Calculated properties

monoclinic Ag4OF (P2/m)
functional: r2SCAN
4d-projected electron count per Ag site in the occupied bands: 9.8
occupied Ag 4d band center relative to the Fermi level: -3.43 eV
2p-projected electron count per O site in the occupied bands: 5.1
occupied O 2p band center relative to the Fermi level: -2.63 eV
2p-projected electron count per F site in the occupied bands: 5.7
occupied F 2p band center relative to the Fermi level: -4.95 eV

Mg2AgZn (P4/mmm)
functional: r2SCAN
4d-projected electron count per Ag site in the occupied bands: 9.9
occupied Ag 4d band center relative to the Fermi level: -5.55 eV
3d-projected electron count per Zn site in the occupied bands: 10
occupied Zn 3d band center relative to the Fermi level: -7.69 eV

monoclinic C23H19N3S2 (C2)
functional: r2SCAN+rVV10
3p-projected electron count per S site in the occupied bands: 4.0
barycentre of the filled part of the S 3p band referenced to the valence band edge E_v: -2.43 eV

tetragonal silver aluminum tin sulfide AgAlSnS4 (I-4)
functional: r2SCAN
3p-projected electron count per S site in the occupied bands: 4.7
barycentre of the filled part of the S 3p band referenced to the valence band edge E_v: -2.40 eV

tetragonal intermetallic In9GaBi2 (P4/mmm)
functional: r2SCAN
4p-projected electron count per Ga site in the occupied bands: 1.7
occupied Ga 4p band center relative to the Fermi level: -3.49 eV
6s-projected electron count per Bi site in the occupied bands: 1.8
occupied Bi 6s band center relative to the Fermi level: -10.62 eV
6p-projected electron count per Bi site in the occupied bands: 3.0
occupied Bi 6p band center relative to the Fermi level: -2.80 eV

orthorhombic intermetallic Ba2Au3Ga (Pmm2)
functional: r2SCAN
5p-projected electron count per Ba site in the occupied bands: 6.0
occupied Ba 5p band center relative to the Fermi level: -13.91 eV
5d-projected electron count per Au site in the occupied bands: 9.8
occupied Au 5d band center relative to the Fermi level: -4.61 eV
4s-projected electron count per Ga site in the occupied bands: 1.6
occupied Ga 4s band center relative to the Fermi level: -6.18 eV

orthorhombic lithium actinium copper oxide LiAc4CuO8 (Cmmm)
functional: r2SCAN
2p-projected electron count per O site in the occupied bands: 4.8
barycentre of the filled part of the O 2p band referenced to the valence band edge E_v: -1.54 eV

orthorhombic rubidium thallium cobalt fluoride Rb2TlCo2F7 (Imm2)
functional: r2SCAN+U
4p-projected electron count per Rb site in the occupied bands: 6.0
barycentre of the filled part of the Rb 4p band referenced to the valence band edge E_v: -8.99 eV
6s-projected electron count per Tl site in the occupied bands: 1.9
barycentre of the filled part of the Tl 6s band referenced to the valence band edge E_v: -2.31 eV
6p-projected electron count per Tl site in the occupied bands: 0.5
barycentre of the filled part of the Tl 6p band referenced to the valence band edge E_v: -3.95 eV

monoclinic intermetallic Sc4Pd2In5 (P2/m)
functional: r2SCAN
3d-projected electron count per Sc site in the occupied bands: 1.8
occupied Sc 3d band center relative to the Fermi level: -1.95 eV
4d-projected electron count per Pd site in the occupied bands: 9.2
occupied Pd 4d band center relative to the Fermi level: -3.75 eV
5s-projected electron count per In site in the occupied bands: 1.2
occupied In 5s band center relative to the Fermi level: -5.64 eV

RhIn5 (I4/mcm)
functional: r2SCAN
4d-projected electron count per Rh site in the occupied bands: 8.5
occupied Rh 4d band center relative to the Fermi level: -2.39 eV
5s-projected electron count per In site in the occupied bands: 1.1
occupied In 5s band center relative to the Fermi level: -5.40 eV
5p-projected electron count per In site in the occupied bands: 1.9
occupied In 5p band center relative to the Fermi level: -3.51 eV

CrMnRu4 (Amm2)
functional: r2SCAN
3d-projected electron count per Cr site in the occupied bands: 4.9
occupied Cr 3d band center relative to the Fermi level: -2.17 eV
3d-projected electron count per Mn site in the occupied bands: 5.6
occupied Mn 3d band center relative to the Fermi level: -2.97 eV
4d-projected electron count per Ru site in the occupied bands: 7.3
occupied Ru 4d band center relative to the Fermi level: -3.08 eV

monoclinic Cu4NiGe2S7 (C2)
functional: r2SCAN
4p-projected electron count per Ge site in the occupied bands: 2.2
3p-projected electron count per S site in the occupied bands: 4.7
occupied S 3p band center relative to the Fermi level: -4.57 eV

ScUS3 (Cmcm)
functional: r2SCAN
3d-projected electron count per Sc site in the occupied bands: 1.7
6d-projected electron count per U site in the occupied bands: 2.1
5f-projected electron count per U site in the occupied bands: 3.1
barycentre of the filled part of the U 5f band referenced to the valence band edge E_v: -0.58 eV
3p-projected electron count per S site in the occupied bands: 4.6
barycentre of the filled part of the S 3p band referenced to the valence band edge E_v: -3.84 eV

trigonal zirconium aluminum oxide Zr10Al6O (P-31m)
functional: r2SCAN
4d-projected electron count per Zr site in the occupied bands: 3.0
occupied Zr 4d band center relative to the Fermi level: -1.45 eV
3p-projected electron count per Al site in the occupied bands: 2.3
occupied Al 3p band center relative to the Fermi level: -1.79 eV
2p-projected electron count per O site in the occupied bands: 4.9
occupied O 2p band center relative to the Fermi level: -6.33 eV

monoclinic GaTeI7 (Pc)
functional: r2SCAN+rVV10
4s-projected electron count per Ga site in the occupied bands: 1.1
barycentre of the filled part of the Ga 4s band referenced to the valence band edge E_v: -6.94 eV
4p-projected electron count per Ga site in the occupied bands: 1.8
5s-projected electron count per Te site in the occupied bands: 1.9
barycentre of the filled part of the Te 5s band referenced to the valence band edge E_v: -11.66 eV
5p-projected electron count per Te site in the occupied bands: 3.3

LaMn10Si2 (C2)
functional: r2SCAN
5d-projected electron count per La site in the occupied bands: 2.8
occupied La 5d band center relative to the Fermi level: -2.48 eV
4f-projected electron count per La site in the occupied bands: 0.2
occupied La 4f band center relative to the Fermi level: -1.78 eV
3d-projected electron count per Mn site in the occupied bands: 5.7
occupied Mn 3d band center relative to the Fermi level: -2.91 eV

monoclinic intermetallic Mg3Ag4Sn2 (C2/m)
functional: r2SCAN
4d-projected electron count per Ag site in the occupied bands: 9.8
occupied Ag 4d band center relative to the Fermi level: -5.39 eV
5s-projected electron count per Sn site in the occupied bands: 1.7
occupied Sn 5s band center relative to the Fermi level: -7.66 eV
5p-projected electron count per Sn site in the occupied bands: 3.7
occupied Sn 5p band center relative to the Fermi level: -2.98 eV

SnSiSe3 (P21/c)
functional: r2SCAN+rVV10
5s-projected electron count per Sn site in the occupied bands: 1.9
barycentre of the filled part of the Sn 5s band referenced to the valence band edge E_v: -5.36 eV
5p-projected electron count per Sn site in the occupied bands: 1.7
3p-projected electron count per Si site in the occupied bands: 2.3
4p-projected electron count per Se site in the occupied bands: 4.5
barycentre of the filled part of the Se 4p band referenced to the valence band edge E_v: -2.71 eV

Sc3IrGa3Ge2 (P-62m)
functional: r2SCAN
4p-projected electron count per Ga site in the occupied bands: 2.3
occupied Ga 4p band center relative to the Fermi level: -4.36 eV
4s-projected electron count per Ge site in the occupied bands: 1.3
occupied Ge 4s band center relative to the Fermi level: -9.55 eV
4p-projected electron count per Ge site in the occupied bands: 3.2
occupied Ge 4p band center relative to the Fermi level: -3.60 eV

orthorhombic barium lanthanum nickel sulfide BaLaNiS3 (Cmcm)
functional: r2SCAN+rVV10
5p-projected electron count per Ba site in the occupied bands: 6.0
barycentre of the filled part of the Ba 5p band referenced to the valence band edge E_v: -13.24 eV
5d-projected electron count per La site in the occupied bands: 1.9
4f-projected electron count per La site in the occupied bands: 0.2
barycentre of the filled part of the La 4f band referenced to the valence band edge E_v: -1.97 eV
3d-projected electron count per Ni site in the occupied bands: 8.7

orthorhombic intermetallic Y2PtAgGa4 (Amm2)
functional: r2SCAN
4d-projected electron count per Y site in the occupied bands: 2.1
occupied Y 4d band center relative to the Fermi level: -2.66 eV
5d-projected electron count per Pt site in the occupied bands: 8.9
occupied Pt 5d band center relative to the Fermi level: -3.70 eV
4d-projected electron count per Ag site in the occupied bands: 9.6
occupied Ag 4d band center relative to the Fermi level: -5.78 eV

triclinic ytterbium germanide Yb3Ge8 (P-1)
functional: r2SCAN
4p-projected electron count per Ge site in the occupied bands: 2.6
occupied Ge 4p band center relative to the Fermi level: -3.13 eV

orthorhombic RbNi4(PO4)3 (Pnnm)
functional: r2SCAN+U
4p-projected electron count per Rb site in the occupied bands: 6.0
barycentre of the filled part of the Rb 4p band referenced to the valence band edge E_v: -8.77 eV
3d-projected electron count per Ni site in the occupied bands: 8.2
barycentre of the filled part of the Ni 3d band referenced to the valence band edge E_v: -2.87 eV
3p-projected electron count per P site in the occupied bands: 1.1
barycentre of the filled part of the P 3p band referenced to the valence band edge E_v: -5.74 eV

monoclinic BiMnSe2Cl (C2/m)
functional: r2SCAN+rVV10
6s-projected electron count per Bi site in the occupied bands: 1.9
barycentre of the filled part of the Bi 6s band referenced to the valence band edge E_v: -10.80 eV
6p-projected electron count per Bi site in the occupied bands: 2.3
3d-projected electron count per Mn site in the occupied bands: 5.3
barycentre of the filled part of the Mn 3d band referenced to the valence band edge E_v: -3.05 eV
4p-projected electron count per Se site in the occupied bands: 4.7